Compound; Space group; Functional; Remark; Highest zone-center phonon frequency [cm⁻¹]
CaVTeO6; No. 163; r2SCAN meta-GGA; without LO-TO splitting; 735
GaAlBi2; R3m; r²SCAN+rVV10; without LO-TO splitting; 293
SbTeSe; C2/m; r²SCAN+rVV10; without LO-TO splitting; 228
InGa2Te3; No. 12; r²SCAN+rVV10; without LO-TO splitting; 267
CaMgSn; No. 62; r2SCAN meta-GGA; without LO-TO splitting; 251
Li2MnSnS4; No. 7; r2SCAN meta-GGA; without LO-TO splitting; 381
BaAlTaO5; C2/c; r2SCAN meta-GGA; without LO-TO splitting; 923
Rb3TlIn2O6; No. 12; r2SCAN meta-GGA; without LO-TO splitting; 468
sudovikovite (platinum diselenide); -; r²SCAN+rVV10; without LO-TO splitting; 227
BiScIrO6; No. 163; r2SCAN meta-GGA; without LO-TO splitting; 659
BaAg2SnSe4; No. 23; r²SCAN+rVV10; without LO-TO splitting; 238
Rb2BiWO4(PO4); No. 73; r2SCAN meta-GGA; without LO-TO splitting; 1117
SnP3O9; P312; r2SCAN meta-GGA; without LO-TO splitting; 1356
K3Mn2Cl7; No. 139; r²SCAN+U+rVV10; "has imaginary modes; without LO-TO splitting"; 269
Sr6ScGa(BO3)6; No. 148; r2SCAN meta-GGA; without LO-TO splitting; 1320
Sr3Ga2P4; No. 15; r2SCAN meta-GGA; without LO-TO splitting; 348
MgTiN2; No. 141; r2SCAN meta-GGA; "has imaginary modes; without LO-TO splitting"; 605
Sr2FeO3; No. 71; r²SCAN+U; without LO-TO splitting; 566
YZn3As3; P63/mmc; r2SCAN meta-GGA; "has imaginary modes; without LO-TO splitting"; 273
CaAuF5; No. 2; r2SCAN meta-GGA; without LO-TO splitting; 604
Hf2Al3C4; No. 194; r2SCAN meta-GGA; "has imaginary modes; without LO-TO splitting"; 815
Ba5P3H; P63/mcm; r²SCAN+rVV10; "has imaginary modes; without LO-TO splitting"; 644
RbCuCl3 (rubidium copper trichloride); No. 15; r²SCAN+rVV10; without LO-TO splitting; 302
SrGeF6 (strontium hexafluorogermanate); No. 148; r2SCAN meta-GGA; without LO-TO splitting; 631
fluorite-type niobium dihydride; -; r2SCAN meta-GGA; without LO-TO splitting; 1291
HoTaO4; P2/c; r2SCAN meta-GGA; without LO-TO splitting; 819
TlTeF5; No. 62; r²SCAN+rVV10; without LO-TO splitting; 596
Cd2Ru2O7; No. 227; r2SCAN meta-GGA; without LO-TO splitting; 778
Sr2Rh; No. 225; r2SCAN meta-GGA; "has imaginary modes; without LO-TO splitting"; 123
rhombohedral Mn5Al8; -; r2SCAN meta-GGA; without LO-TO splitting; 405
BaMnSbF; P4/nmm; PBEsol+U; without LO-TO splitting; 241
Na2CrTi2Se6; P-1; r2SCAN meta-GGA; without LO-TO splitting; 305